DFT results

According to Meep, on r²SCAN, Ga6Co5 [Immm] (gap: HSE06, wavelength: 193, period: 100, width: 30, height: 150) has a wire-grid extinction ratio at 193 nm of 25.2 dB and a wire-grid transmittance at 193 nm of 35 %.
At the Meep, on r²SCAN with the gap of HSE06 level, trigonal selenium [P3121] shows a wire-grid extinction ratio at 193 nm of 20.7 dB and a wire-grid transmittance at 193 nm of 29 %.
At the Meep, on r²SCAN level, Pd7Mn [Fm-3m] shows a wire-grid extinction ratio at 193 nm of 7.7 dB and a wire-grid transmittance at 193 nm of 22 %.
At the Meep, on r²SCAN level, CoHf4 [Cmcm] shows a wire-grid extinction ratio at 193 nm of 18.2 dB and a wire-grid transmittance at 193 nm of 29 %.
At the Meep, on r²SCAN+U with the gap of HSE06 level, Na2Cu5Si4O14 [P-1] shows a wire-grid extinction ratio at 193 nm of 6.4 dB and a wire-grid transmittance at 193 nm of 61 %.
According to Meep, on r²SCAN+rVV10, YCa4Te5 [I4/mmm] has a wire-grid extinction ratio at 193 nm of 24.1 dB and a wire-grid transmittance at 193 nm of 29 %.
At the Meep, on r²SCAN+U with the gap of HSE06 level, Nb6Mn3O11 [P-3m1] shows a wire-grid extinction ratio at 193 nm of 29.9 dB and a wire-grid transmittance at 193 nm of 29 %.
According to Meep, on r²SCAN, Ga7Na2Ge [P-4m2] has a wire-grid extinction ratio at 193 nm of 5.5 dB and a wire-grid transmittance at 193 nm of 27 %.